Calculated properties

1. Bi⁻ formation from gaseous Bi(SH) by electron attachment with loss of neutral SH: B2GP-PLYP-D3(BJ)//ωB97X-D3(BJ) (remark: not checked against measurements) minimum energy thermochemically required for the reaction at 0 K 1.22 eV
2. the gas-phase dissociative ionization e⁻ + InMe(OtBu) → InMe + OtBu⁺ (rearranged) + 2 e⁻: PBE0-D3(BJ)//ωB97X-D3(BJ) (remark: not checked against measurements) minimum energy thermochemically required for the reaction at 0 K 7.80 eV
3. dipolar dissociation (DD) channel e⁻ + InBr2 → Br⁻ + [InBr]⁺ + e⁻ (gas phase): r²SCAN-D4//ωB97X-D3(BJ) (remark: not checked against measurements) minimum energy thermochemically required for the reaction at 0 K 7.50 eV
4. gas-phase DI channel e⁻ + MoOClI → 2e⁻ + MoClI⁺ + O: B2GP-PLYP-D3(BJ)//ωB97X-D3(BJ) (remark: not checked against measurements) minimum energy thermochemically required for the reaction at 0 K 15.11 eV
5. dipolar dissociation (DD) channel e⁻ + SnF2 → F⁻ + [SnF]⁺ + e⁻ (gas phase): ωB97M-V//ωB97X-D3(BJ) (remark: not checked against measurements) minimum energy thermochemically required for the reaction at 0 K 9.11 eV
6. electron-induced loss of a singly charged bromine cation from gas-phase SeBr4 leaving neutral SeBr3 and 2 free electrons: r²SCAN-D4//ωB97X-D3(BJ) (remark: not checked against measurements) minimum energy thermochemically required for the reaction at 0 K 13.09 eV
7. gas-phase dissociative ionization e⁻ + Co(CO)(NO)(SMe2) → Co(NO)(SMe2) + CO⁺ + 2 e⁻: B2GP-PLYP-D3(BJ)//ωB97X-D3(BJ) (remark: not checked against measurements) minimum energy thermochemically required for the reaction at 0 K 15.67 eV
8. dissociative attachment of a free electron to TiFCl3 (gas phase, products TiCl3⁻ and F): B2GP-PLYP-D3(BJ)//ωB97X-D3(BJ) (remark: not checked against measurements) minimum energy thermochemically required for the reaction at 0 K 3.54 eV
9. gas-phase dissociative ionization e⁻ + Si(tBu)F2 → SiF2 + tBu⁺ + 2 e⁻: r²SCAN-D4//ωB97X-D3(BJ) (remark: not checked against measurements) minimum energy thermochemically required for the reaction at 0 K 8.25 eV
10. the gas-phase dissociative ionization e⁻ + MeCN → CH2CN + H⁺ + 2 e⁻, parent molecule: acetonitrile: PBE0-D3(BJ)//ωB97X-D3(BJ) minimum energy thermochemically required for the reaction at 0 K 17.54 eV
11. the gas-phase dissociative electron attachment e⁻ + Mo(CO)(NO) → Mo(CO)⁻ + NO: r²SCAN-D4//ωB97X-D3(BJ) (remark: not checked against measurements; a ground state's spin is unsure) minimum energy thermochemically required for the reaction at 0 K 2.50 eV
12. gas-phase dissociative electron attachment e⁻ + SiCl2(NEt2) → SiCl(NEt2) + Cl⁻: PBE0-D3(BJ)//ωB97X-D3(BJ) (remark: not checked against measurements) minimum energy thermochemically required for the reaction at 0 K -0.67 eV
13. the gas-phase dissociative ionization e⁻ + Zr(OiPr)3 → Zr(OiPr)2⁺ + OiPr + 2 e⁻: r²SCAN-D4//ωB97X-D3(BJ) (remark: not checked against measurements) minimum energy thermochemically required for the reaction at 0 K 10.56 eV
14. dipolar dissociation (DD) channel e⁻ + IrH2Cl2 → Cl⁻ + [IrH2Cl]⁺ + e⁻ (gas phase): PBE0-D3(BJ)//ωB97X-D3(BJ) (remark: not checked against measurements) minimum energy thermochemically required for the reaction at 0 K 9.02 eV
15. the gas-phase dissociative ionization e⁻ + HfI(NMe2) → Hf(NMe2)⁺ + I + 2 e⁻: CCSD(T)//ωB97X-D3(BJ) (remark: not checked against measurements; spin-contaminated) minimum energy thermochemically required for the reaction at 0 K 9.61 eV
16. gas-phase dissociative ionization e⁻ + IrMe3 → IrMe2 + CH3⁺ + 2 e⁻: B2GP-PLYP-D3(BJ)//ωB97X-D3(BJ) (remark: not checked against measurements) minimum energy thermochemically required for the reaction at 0 K 12.48 eV
17. gas-phase DEA channel MoO2(NH2)2 + e⁻ → MoO2(NH2) + NH2⁻: ωB97M-V//ωB97X-D3(BJ) (remark: not checked against measurements) minimum energy thermochemically required for the reaction at 0 K 3.05 eV
18. electron-impact dissociative attachment of POI2 gas forming PI2 and O⁻: PBE0-D3(BJ)//ωB97X-D3(BJ) (remark: not checked against measurements) minimum energy thermochemically required for the reaction at 0 K 3.43 eV
19. SiH3O⁺ (isomerized) + Si + 2e⁻ channel in electron-impact ionization of gas-phase Si(OSiH3): r²SCAN-D4//ωB97X-D3(BJ) (remark: not checked against measurements) minimum energy thermochemically required for the reaction at 0 K 11.43 eV
20. the gas-phase dissociative electron attachment e⁻ + RuBr2(CO)2 → RuBr(CO)2 + Br⁻: PBE0-D3(BJ)//ωB97X-D3(BJ) (remark: not checked against measurements) minimum energy thermochemically required for the reaction at 0 K -0.80 eV
21. gas-phase ion-pair formation e⁻ + GaH3(NCMe) → GaH3⁻ + MeCN⁺ + e⁻, NCMe: acetonitrile: ωB97M-V//ωB97X-D3(BJ) (remark: not checked against measurements) minimum energy thermochemically required for the reaction at 0 K 12.18 eV
22. gas-phase dissociative electron attachment e⁻ + Se(NH2)(OiPr) → Se(NH2)⁻ + OiPr: B2GP-PLYP-D3(BJ)//ωB97X-D3(BJ) (remark: not checked against measurements) minimum energy thermochemically required for the reaction at 0 K 1.00 eV
23. the gas-phase dissociative electron attachment e⁻ + Al(tBu) → Al⁻ + tBu: CCSD(T)//ωB97X-D3(BJ) (remark: not checked against measurements) minimum energy thermochemically required for the reaction at 0 K 2.07 eV
24. gas-phase dissociative ionization e⁻ + Mo(NtBu)F → Mo(NtBu)⁺ + F + 2 e⁻: B2GP-PLYP-D3(BJ)//ωB97X-D3(BJ) (remark: not checked against measurements; spin-contaminated) minimum energy thermochemically required for the reaction at 0 K 12.24 eV
25. gas-phase dissociative electron attachment e⁻ + Ga(hfac) → Ga + hfac⁻, hfac: hexafluoroacetylacetonato: B2GP-PLYP-D3(BJ)//ωB97X-D3(BJ) (remark: not checked against measurements) minimum energy thermochemically required for the reaction at 0 K 0.66 eV
26. SiH2⁻ production from Si2H4 by gas-phase dissociative attachment (neutral fragment SiH2), parent molecule: disilene: B2GP-PLYP-D3(BJ)//ωB97X-D3(BJ) (remark: not checked against measurements) minimum energy thermochemically required for the reaction at 0 K 1.61 eV
27. gas-phase dissociative ionization e⁻ + Hf(SiH3)(OMe)3 → Hf(OMe)3⁺ + SiH3 + 2 e⁻: PBE0-D3(BJ)//ωB97X-D3(BJ) (remark: not checked against measurements) minimum energy thermochemically required for the reaction at 0 K 8.82 eV
28. electron-induced loss of a singly charged hydrogen cation from gas-phase AlH2 leaving neutral AlH and 2 free electrons: PBE0-D3(BJ)//ωB97X-D3(BJ) (remark: not checked against measurements) minimum energy thermochemically required for the reaction at 0 K 15.74 eV
29. the gas-phase dissociative ionization e⁻ + TiF(OH)3 → Ti(OH)3⁺ + F + 2 e⁻: B2GP-PLYP-D3(BJ)//ωB97X-D3(BJ) (remark: not checked against measurements) minimum energy thermochemically required for the reaction at 0 K 13.08 eV
30. gas-phase dissociative electron attachment e⁻ + SiF(OMe)2 → SiF(OMe)⁻ + OCH3: CCSD(T)//ωB97X-D3(BJ) (remark: not checked against measurements) minimum energy thermochemically required for the reaction at 0 K 2.88 eV
31. the gas-phase ion-pair formation e⁻ + AlMe(acac) → AlMe⁺ + acac⁻ + e⁻, acac: acetylacetonato: B2GP-PLYP-D3(BJ)//ωB97X-D3(BJ) (remark: not checked against measurements) minimum energy thermochemically required for the reaction at 0 K 9.04 eV
32. gas-phase dissociative ionization e⁻ + RuCpH(CO) → RuCpH + CO⁺ + 2 e⁻: PBE0-D3(BJ)//ωB97X-D3(BJ) (remark: not checked against measurements) minimum energy thermochemically required for the reaction at 0 K 16.30 eV